Calculated properties

1. Cu3AgCo (Imm2): MACE-MPA-0 (machine-learned potential) bulk modulus 127 GPa
2. SiS2-type BeCl2, +1% biaxial strain in the (100) plane: GW (G0W0 from PBE) computed band gap 9.20 eV
3. Sn5Ge3 (P-43m): LDA Vickers hardness (empirical estimate) 5.043 GPa, longitudinal speed of sound in a polycrystal 4.064 km/s, transverse speed of sound in a polycrystal 2.385 km/s, elastic Debye temperature 257.1 K
4. InBiSeTe2, two-dimensional structure: HSE06@PBE computed smallest direct gap 1.443 eV
5. Sn2GeSiO8 (Cmm2): MACE-MPA-0 (machine-learned potential) shear modulus (Hill average) 115.8 GPa, Young's modulus (Hill average) 291.1 GPa, Poisson's ratio (Hill average) 0.257, longitudinal speed of sound in a polycrystal 7.635 km/s, transverse speed of sound in a polycrystal 4.367 km/s, elastic Debye temperature 657.2 K
6. TiZrO4 (R-3m): rigid-ion Morse (force field) elastic constant C44 226.3 GPa, Poisson's ratio (Hill average) 0.331, longitudinal speed of sound in a polycrystal 8.573 km/s, transverse speed of sound in a polycrystal 4.305 km/s, elastic Debye temperature 656.0 K
7. TiHfPb2O6 (Pmm2), +2.4% biaxial strain in the (001) plane: PBEsol longest distance from Hf to its first shell of neighbours 2.132 Å, strain normal to the (001) plane -2.275 %
8. Zn2CdMg3Te6 (P3m1): PBEsol mean electron mass 0.11 electron masses